DFT results

Crystal; Space group; Case; Theory; Remark; Result
TiSiO₄ (titanium orthosilicate); No. 13; -; MS2; doubtful; directionally averaged hole effective mass (harmonic mean) 1.660 m₀
CdSiMoO₆; No. 149; -; PET-OMat-S+D3(BJ) (machine-learned potential); without LO-TO splitting; maximum zone-center phonon frequency (no LO-TO splitting) 761 cm^-1
Lu₄Ti₃O₁₂; No. 148; -1% isotropic strain within the (0001) plane; r2SCAN; -; volume 11.1 Å³ per atom
ordered InCl₀.₅I₀.₅; No. 123; -; HSE06@PBE; -; calculated VBM–CBM gap 1.27 eV
HgCdSTe; No. 160; biaxially strained by +1.5% in the (101̄0) plane, cell otherwise fixed; PBEsol; -; "mean nearest-neighbor separation 2.635 Å; shortest bond length from Te to its first coordination sphere 2.786 Å; first-shell Te bond distance (max.) 2.845 Å"
ordered In₀.₇₅Ga₀.₂₅P; No. 115; -0.8% isotropic strain within the (001) plane; MACE-MPA-0+D3(BJ) (machine-learned potential); without LO-TO splitting; maximum zone-center phonon frequency (no LO-TO splitting) 352 cm^-1
ZnHgSTe; No. 156; -; PET-OMat-S (machine-learned potential); -; B0 45 GPa
CoAgAlAs; No. 6; -; PET-OMat-S (machine-learned potential); without LO-TO splitting; maximum zone-center phonon frequency (no LO-TO splitting) 323 cm^-1